Simulation summary

1. orthorhombic PbDyBiS<sub>4</sub> (space group Pnma, No. 62): DFT-r2SCAN ΔH<sub>f</sub> -1.21 eV/atom
2. RbAgTe (space group Pnma): r2SCAN+rVV10 ΔH<sub>f</sub> -0.69 eV/atom